Simulation summary

AlGaN (Al fraction 0.3125)/InGaN (In fraction 0.0625) on a (0001) GaN substrate by HSE06+SOC (remark: this method failed a lab check: barrier for holes) => hole barrier from the first layer into the second layer -0.316 eV
InP/CdMgSe (Cd fraction 0.0625) on a (110) InP substrate by HSE06+SOC => hole barrier from the first layer into the second layer 1.271 eV, computed Eg(first layer) 1.384 eV, computed Eg(second layer) 3.330 eV
GaAs/ZnS0.625Te0.375 on GaAs(110) by HSE06+SOC => hole barrier from the first layer into the second layer 0.528 eV, computed Eg(first layer) 1.304 eV, computed Eg(second layer) 1.987 eV
Si0.03125Ge0.96875/ZnS0.375Se0.625 on Ge(110) by HSE06+SOC => hole barrier from the first layer into the second layer 1.689 eV, computed Eg(first layer) 0.724 eV, computed Eg(second layer) 2.409 eV
SrSn0.75Ge0.25O3/CaZrO3 on a (001) SrTiO3 substrate by a dielectric-dependent hybrid+SOC => hole barrier from the first layer into the second layer -0.209 eV, computed Eg(first layer) 4.168 eV, computed Eg(second layer) 6.229 eV
Sr0.5Pb0.5Sn0.75Ti0.25O3/KNbO3 on Sr0.5Pb0.5Sn0.75Ti0.25O3(001) by a dielectric-dependent hybrid+SOC => hole barrier from the first layer into the second layer 0.588 eV, computed Eg(first layer) 3.965 eV, computed Eg(second layer) 2.838 eV
Sr0.5Pb0.5HfO3/Ba0.5Ca0.5Sn0.75Ti0.25O3 on a (001) Ba0.5Ca0.5Sn0.75Ti0.25O3 substrate by a dielectric-dependent hybrid+SOC => hole barrier from the first layer into the second layer 1.170 eV, computed Eg(first layer) 3.915 eV, computed Eg(second layer) 4.977 eV
BaZr0.75Hf0.25O3/Ba0.5Sr0.5HfO3 on a (001) BaZr0.75Hf0.25O3 substrate by a dielectric-dependent hybrid+SOC => hole barrier from the first layer into the second layer 0.099 eV, computed Eg(first layer) 5.263 eV, computed Eg(second layer) 5.925 eV